Si on P's site in free-standing monolayer phosphorene | rev-vdW-DF2 (remark: such values missed their lab check) | charge-state transition level (0/-1) referenced to the VBM 0.66 eV | charge-state transition level (0/-1) under the CBM 0.12 eV | charge-state transition energy E(0/-1) on the absolute vacuum scale -4.50 eV
initially bare MgO(100) with 0.7 O per nm² removed and 2 Cl put in place of each, 1.41 nm² cell | rev-vdW-DF2//r2SCAN+rVV10 | ΔV_vac relative to the unmodified surface, referenced to the bulk-like potential in the slab interior 1.03 eV
alpha-gallium(III) nitride, B dopant on a Ga site paired with interstitial H, charge +1, Cs symmetry, atom: the defect's H, with 1 N as neighbours | r2SCAN meta-GGA | on-site force constant along the stiffest axis (all other atoms fixed) 43.1 eV/Å² | on-site force constant along the intermediate principal axis (all other atoms fixed) 2.20 eV/Å² | self-force constant along the softest principal axis with the rest of the lattice frozen 1.95 eV/Å² | H − D isotopic difference in harmonic zero-point vibrational energy (ZPVE) 87 meV
polar orthorhombic (Pca21) Hf₀.₅Zr₀.₅O₂ with Y on 6.25% of the cation sites and compensating vacancies on 1.56% of the O sites, (111) film at +3% biaxial strain, one quasi-random Hf15Zr15Y2O63 cell | r2SCAN meta-GGA (remark: not checked against measurements; the polar phase is strongly distorted) | ε_r^S (static, mean) 32.0 | out-of-plane static relative permittivity of the film, strain-clamped 30.7 | ε_∞ (mean) 4.76 | static dielectric constant along the long a axis at fixed strain 21.7 | low-frequency dielectric constant along [010], clamped cell 32.8 | low-frequency dielectric constant along [001], the polar axis, at constant strain 41.4
O at the asymmetric 35.4° grain boundary (1 -4 1)/(-11 -4 5) (Σ27) in fcc Cu, lowest arrangement found, 2.46 solute atoms per nm² | DFT (PBEsol) (remark: not checked against measurements; the solute changed the boundary's structure; includes a gain of the host's own) | segregation energy per solute, mean, from its most favourable site in bulk Cu (negative if bound) -1.36 eV
gaseous Li(allyl), name: (allyl)lithium | ωB97M-V without VV10//ωB97X-D3(BJ) | μ 3.70 D
gaseous AlHPh, name: hydrido(phenyl)aluminium | ωB97M-V//ωB97X-D3(BJ) | Al 3p component of the MO emptied upon vertical ionization 48 % | Al 3s component of the MO emptied upon vertical ionization 26 % | H 1s component of the MO emptied upon vertical ionization 9 % | C 2p component of the MO emptied upon vertical ionization 8 % | weight of the vertical-ionisation hole orbital outside the span of the occupied free-atom shells 6 % | root-mean-square (RMS) radius of the orbital from which the electron is removed in vertical ionization 1.8 Å
the 180° domain wall on (010) in polar orthorhombic (Pca21) Hf0.750Ce0.250O2, with the tetragonal pattern kept and the polar layers in register, one random arrangement of 216 sites | LDA on r2SCAN+rVV10 geometries (remark: not checked against measurements; the walls aren't all flat) | domain wall energy 60 mJ/m²
ordered Hf₀.₅Zr₀.₅O₂ in Pc, O vacancy, polar orthorhombic phase, Hf and Zr in alternate (001) planes, charge +1, spin 1/2, on the O site with 1 Hf and 2 Zr at a mean 2.11 Å, about C1 symmetry, nucleus: O with 2 Zr at 2.14 to 2.15 Å and 2 Hf at 2.14 to 2.29 Å, 2.15 Å from the atom with the most spin | HSE06 hybrid DFT | spin-up minus spin-down p occupation in the atom's PAW sphere 0.009 electrons
amorphous Si3N4 with 4.3 NH2 and 4.3 NH per nm², bis(ethylcyclopentadienyl)ruthenium adsorbed on a full inhibitor layer of benzoic acid (bound by PhCOOH + NH2* → C7H5O2* + NH3; 4.3 per nm²), less one molecule per cell,, 1.16 nm² cell, gas at 10 Pa | transition-state theory on optB88-vdW//r2SCAN+rVV10 (remark: not checked against measurements; one patch of a glass that a learned potential made; the slab has a lower form; with estimated vibrations) | lg θ_eq for molecular adsorption at 250 °C, with no reactions considered -5.1
amorphous InGaZnO4 of low density (4.75 g/cm³), O atom (bonded to 3 In and 1 Ga; 3.19 Å from the defect) at interstitial H (charge -1; as H on metal; nearest metals Ga at 1.7 Å, In at 2.0 Å, In at 2.4 Å, In at 3.2 Å and Ga at 3.4 Å) | r2SCAN meta-GGA (remark: not checked against measurements; a learned potential made the glass; usually not the lowest form at this charge; without the cell's charged background, about 0.2 eV higher per unit of positive charge; with the core hole its sign may differ) | initial-state ΔBE(O 1s) vs. the O mean in the defect-free film 0.25 eV | O 1s binding energy shift without final-state effects, relative to the same atom in the absence of the defect -0.08 eV
Al_Hf + V_O complex at the (010)-plane 180° domain wall in Pca2₁ orthorhombic HfO₂, with the tetragonal pattern reversed and the polar layers in register, which is locally Pbca, charge +1, defect at (0, 0, 0) and (0.25, -0.25, -0.25) of the non-polar parent's cell, 3-fold O site, one defect per 53 Å² of wall | LDA on r2SCAN+rVV10 geometries (remark: not checked against measurements; uncorrected for its images' field, which can attract the wall) | defect–domain-wall binding energy (positive = attractive) -0.012 eV | energy difference between the two domains (absolute value) 0.265 eV
the first transition state in the aqueous cleavage of the Si-N bond of Si(NHSiH3)2(OH)-NHSiH3 (a cluster model of silicon nitride) by HF2⁻, 3 further explicit waters, etchant at 1 mol/L, associative path; at this point: Si-F forms | ωB97M-V/SMD//B3LYP-D4 | Si-N WBO (bond to leaving group) 0.76 | IAO-derived charge of the silicon center 1.76 e | IAO atomic charge on the departing N atom -1.18 e | Wiberg bond index of the forming Si–F bond 0.22
F atom transfer from adsorbed SiFCH₃ to the Si-terminated Mo₃Si(110) surface, leaving SiCH₃* | RPBE//rev-vdW-DF2 (remark: not checked against measurements) | ΔE_r (each adsorbed species calculated separately) -0.11 eV
isolated slab with 8 metal-atom layers built from bulk P21/c ZrO₂ in the (011) orientation, with 3 HF taken up on each face per 38 Å² cell | r2SCAN+rVV10 (remark: not checked against measurements) | surface stress along the 5.13 Å cell edge (tensile positive) -0.45 N/m | transverse surface stress (90° to the 5.13 Å cell axis, tensile > 0) 0.41 N/m | magnitude of the shear component of the surface stress along the 5.13 Å axis 0.38 N/m
third transition state for In–P bond cleavage in In(OH)₂(H₂O)-PH₂ (InP cluster model) by H₂SO₄ in water, 3 further explicit waters, etchant at 1 mol/L, its parts already together, a path on which the metal first binds the new group; at this point: In-P breaks | B3LYP-D4/C-PCM | distance between the central In and the leaving P 3.689 Å | magnitude of the imaginary frequency ν‡ 53 cm-1
silicon carbide in P6₃mc, C recoil, 4H polytype, on one of the polytype's inequivalent sites, bonded to 4 Si, 192-atom cell at 0 K, kicked about 3° off [11-20], 36° from pointing at a bonded neighbour, on a line that passes 0.2 Å from the C atom 3.1 Å ahead, one trajectory after a recoil of 20.6 eV | r2SCAN molecular dynamics | residual C vacancy count 1 | residual Si vacancy count 0.00 | total number of atoms left in interstitial, off-lattice or antisite positions 2 | number of atoms relocated to another lattice site of their own species 0.00 | final PKA distance d_final from its starting site 2.5 Å
methylated amorphous SiO₂ as a model for SiOCH, with 2.8 Si–CH₃ nm⁻² and 1.4 OH nm⁻², reaction O-H* + TiI4 → O-TiI3* + HI, 1.45 nm² cell, gas at 10 Pa | transition-state theory on optB88-vdW//r2SCAN+rVV10 (remark: not checked against measurements; one patch of a glass that a learned potential made; the slab may have a lower form) | log10(k_des/s⁻¹) of the gaseous product at 250 °C 12.5
clean silicon (001) surface with a 2×1 reconstruction, reaction Si2H6(g) → Si2H5* + H* (dissociative adsorption) at facing atoms of two dimer rows (bare Si and bare Si), 2.36 nm² cell | r2SCAN+rVV10 (remark: a state with two lone dangling bonds may have a lower, spin-polarized form) | ZPE correction to the reaction energy, separated reactants → product 0.03 eV
one bismuth atom on an unsupported 1H-WSe₂ monolayer with two neighbouring columns of selenium removed, where it lands | r2SCAN+rVV10 | QTAIM charge of Bi 0.20 e | local magnetic moment on the Bi atom from Hirshfeld partitioning 0.27 Bohr magnetons | net spin moment 1 Bohr magnetons | shortest Bi–W distance d_min 2.83 Å
H-covered silicon (001) surface with 2×1 periodicity, apart from the reaction site, containing one P atom in the nearest like top-layer site not bonded to the reaction site, reaction SiH2Cl2(g) → SiH2Cl* + Cl* (dissociative adsorption) at the two atoms of one dimer (bare Si and bare Si), no H on P, 2.36 nm² cell | transition-state theory on HSE06-D3(BJ)//r2SCAN+rVV10 (remark: r2SCAN+rVV10 missed its lab check on barriers) | log10(rate/s⁻¹) per free site from the gas at 1 Torr, 400 °C 4.5 | log10(rate/s⁻¹) per free site from the gas at 1 Torr, 600 °C 3.8 | log10(rate/s⁻¹) per free site from the gas at 1 Torr, 800 °C 3.4 | log10(rate/s⁻¹) per free site from the gas at 1 Torr, 1000 °C 3.2
clean Mo(110) surface, Xe atom (bonded to Mo of the surface) of reacted XeF2 (split into Xe (on Mo) and 2 × F (on Mo)), coverage 0.89 per nm² | PBEsol ΔSCF on r2SCAN+rVV10 geometries (remark: not checked against measurements; other products may be lower) | work-function-corrected Xe 3d5/2 binding energy shift vs. Xe with 2 bonded F neighbours in XeF₂ vapour (Φ of the adsorbate-free surface added) -4.30 eV
transition state of the gas-phase protolysis CoCp2 + HCOOH → Co(HCOO)Cp + CpH, quartet path | ωB97X-D3(BJ) | d(Co–C) of the breaking bond 2.34 Å | MBO(Co–C) for the breaking bond 0.75 | d(H–O) of the breaking bond 1.30 Å | MBO(H–O) for the breaking bond 0.39 | length of the forming Co–O bond 2.00 Å | Mayer bond order of the forming Co-O bond 0.42
F⁻ attack in aqueous solution that breaks the Si–Si bond of SiHF-Si on a (100)-type edge of a ten-atom silicon cage passivated with hydrogen, 3 further explicit waters, etchant at 1 mol/L, associative path | LC-ωPBE-D3(BJ)/SMD//B3LYP-D4 (remark: this method missed its lab check; the change with temperature is unreliable; B3LYP-D4 and ωB97M-V disagree, so the saddle may be misplaced) | log10 of the Eyring rate constant per bond (s⁻¹) at 80 °C and 1 M etchant -0.4